Simulation summary

1. non-crystalline In–Ga–Zn oxide with [In]:[Ga]:[Zn] = 5:1:6, Zn atom (with a share of the trapped electrons; neighbours O at 1.93, 2.02 and 2.14 Å; nearest metal Zn at 2.36 Å; 4.3 Å from the defect) at interstitial H (charge -1; as a hydroxyl; nearest metals Zn at 2.3 Å, In at 2.5 Å, Ga at 2.8 Å, In at 3.0 Å and Zn at 3.2 Å): r2SCAN (remark: a learned potential made the glass; it may ionize in a larger cell; metals trap two of the electrons, and in HSE06 such forms are almost never as stable as charge +1; includes a lasting rearrangement of the glass) change in s-orbital occupation in the atomic sphere relative to the same atom in the defect-free structure 0.08
2. amorphous In-Ga oxide (In:Ga = 1:2), In atom (with a share of the trapped electrons; neighbours O at 2.12, 2.14, 2.20 and 2.27 Å; nearest metal In at 2.78 Å; 6.19 Å from the defect) at interstitial H (charge -1; as a hydroxyl; nearest metals Ga at 2.3 Å, Ga at 2.5 Å, Ga at 2.5 Å, Ga at 2.6 Å and In at 3.0 Å): r2SCAN (remark: a learned potential made the glass; metals trap two of the electrons, and in HSE06 such forms are almost never as stable as charge +1; includes a lasting rearrangement of the glass) change in s-orbital occupation in the atomic sphere relative to the same atom in the defect-free structure 0.14
3. non-crystalline In–Ga–Zn oxide with [In]:[Ga]:[Zn] = 1:2:1, Ga atom (with a share of the trapped electrons; neighbours O at 1.85, 1.88 and 1.89 Å; nearest metal Ga at 2.47 Å; 1.59 Å from the defect) at an O vacancy (charge 0; the missing O was bonded to 1 In and 2 Ga; nearest metals Ga at 1.6 Å, Ga at 1.6 Å, In at 2.9 Å, Ga at 3.1 Å and Zn at 3.1 Å): r2SCAN (remark: a learned potential made the glass) change in s-orbital occupation in the atomic sphere relative to the same atom in the defect-free structure 0.07
4. amorphous Ga-Zn oxide (Ga:Zn = 1:5), Zn atom (with a share of the trapped electrons; neighbours O at 2.03, 2.05 and 2.05 Å; nearest metal Zn at 2.54 Å; 1.27 Å from the defect) at an O vacancy (charge 0; the missing O was bonded to 4 Zn; nearest metals Zn at 1.3 Å, Zn at 1.7 Å, Zn at 1.8 Å, Zn at 2.9 Å and Zn at 3.5 Å): r2SCAN (remark: a learned potential made the glass) change in s-orbital occupation in the atomic sphere relative to the same atom in the defect-free structure 0.08